Within optB88-vdW//rev-vdW-DF2, CHOH adsorbed on the (0001) face of ruthenium after preadsorption of 1.9 C5H4CH3 groups per nm² (supercell area of 1.59 nm²) (remark: the same calculation in rev-vdW-DF2 missed its lab check on clean surfaces; an adsorbed state may be short-lived; the clean surface's cell may differ in width) is found to have an adsorption energy difference from the bare surface (positive if weaker) of 0.05 eV.

SiH3CH3 adsorbed on Si-terminated CoSi2(111) precovered with 2.7 Me-amd per nm² (1.49 nm² cell, Me-amd: N,N'-dimethylacetamidinate) was studied in optB88-vdW//rev-vdW-DF2 (remark: the same calculation in rev-vdW-DF2 missed its lab check on clean surfaces; the layer rearranges into a lower form than its reference; the layer has a lower arrangement that the search missed; the clean surface's cell may differ in width), where its adsorption energy difference from the bare surface (positive if weaker) equals -0.25 eV.

O atom adsorbed on Rh(211) at an O precoverage of 7.9 nm⁻² (supercell area of 1.78 nm²) was studied in optB88-vdW//rev-vdW-DF2 (remark: the same calculation in rev-vdW-DF2 missed its lab check on clean surfaces; the layer rearranges into a higher form than its reference, and a lower one may exist; the clean surface's cell may differ in width), where its adsorption energy difference from the bare surface (positive if weaker) equals 0.83 eV.

Within r2SCAN+rVV10//rev-vdW-DF2, CH2OH adsorbed on the (211) face of iridium after preadsorption of 1.6 C5H4CH3 groups per nm² (supercell area of 1.82 nm²) (remark: the same calculation in rev-vdW-DF2 missed its lab check on clean surfaces; an adsorbed state may be short-lived; the clean surface's cell may differ in width) is found to have an adsorption energy difference from the bare surface (positive if weaker) of 0.22 eV.

Within r2SCAN+rVV10//rev-vdW-DF2, SiH3 adsorbed on Ni/Si-terminated NiSi(111) precovered with 1.9 (EtCp) per nm² (supercell area of 1.54 nm²) (remark: the same calculation in rev-vdW-DF2 missed its lab check on clean surfaces; the clean surface's cell may differ in width) is found to have an adsorption energy difference from the bare surface (positive if weaker) of 0.02 eV.

Within r2SCAN+rVV10//rev-vdW-DF2, H2 adsorbed on Mo(321) precovered with 3.0 (CH3)3CN per nm² (1.67 nm² cell) (remark: the same calculation in rev-vdW-DF2 missed its lab check on clean surfaces; the layer rearranges into a higher form than its reference, and a lower one may exist; an adsorbed state may be short-lived; it may split as it lands; the layer has a lower arrangement that the search missed; the search may have missed a lower arrangement of the layer; the clean surface's cell may differ in width) is found to have an adsorption energy difference from the bare surface (positive if weaker) of 0.29 eV.

Within optB88-vdW//rev-vdW-DF2, adsorbed SiH3SiH2SiH2 on Me-amd-precovered (3.2 nm⁻²) Co/Si-terminated CoSi(100) (1.56 nm² cell, Me-amd: N,N'-dimethylacetamidinate) (remark: the same calculation in rev-vdW-DF2 missed its lab check on clean surfaces; an adsorbate has partly split; an adsorbed state may be short-lived; the layer has a lower arrangement that the search missed; the clean surface was searched harder than the layer; the clean surface's cell may differ in width) is found to have an adsorption energy difference from the bare surface (positive if weaker) of 2.28 eV.

SiH2Cl2 adsorbed on the Si-terminated Mo3Si(110) surface precovered with 8.9 Si atoms/nm² (supercell area of 1.35 nm²) was studied in rev-vdW-DF2 (remark: this method missed its lab check on clean surfaces; an adsorbed state may be short-lived; it binds differently on the clean surface), where its adsorption energy difference from the bare surface (positive if weaker) equals 1.12 eV.

Within optB88-vdW//rev-vdW-DF2, NbCl5(ads) on NbSi2(10-12) (Si-term., 6.5 CH3/nm² preadsorbed) (supercell area of 1.53 nm²) (remark: the same calculation in rev-vdW-DF2 missed its lab check on clean surfaces; the surface itself rearranges; includes a transfer of charge that depends on the cell, and is probably overstated; it may split as it lands; may include a further rebuilding of the surface; the clean surface was searched harder than the layer; it binds differently on the clean surface) is found to have an adsorption energy difference from the bare surface (positive if weaker) of 1.28 eV.

SiH3Cl(ads) on TaSi2(10-12) (Si-term., 3.9 N(CH3)2/nm² preadsorbed) (supercell area of 1.53 nm²) was studied in r2SCAN+rVV10//rev-vdW-DF2 (remark: the same calculation in rev-vdW-DF2 missed its lab check on clean surfaces; a pose with a barely broken bond is lower; an adsorbed state may be short-lived; it may split as it lands; it binds differently on the clean surface), where its adsorption energy difference from the bare surface (positive if weaker) equals 0.69 eV.

TiCl4 on the Al-terminated (110) surface of Al3Ti precovered with 17.1 H/nm² (supercell area of 1.4 nm²) was studied in RPBE//rev-vdW-DF2 (remark: the same calculation in rev-vdW-DF2 missed its lab check on clean surfaces; an adsorbed state may be short-lived; the search may have missed a lower arrangement of the layer; it binds differently on the clean surface), where its adsorption energy difference from the bare surface (positive if weaker) equals 0.97 eV.